{"compound": "Mo₂P₃", "space_group": "P-6m2", "method": "r²SCAN", "centre of the filled Mo d states [eV]": -3.48}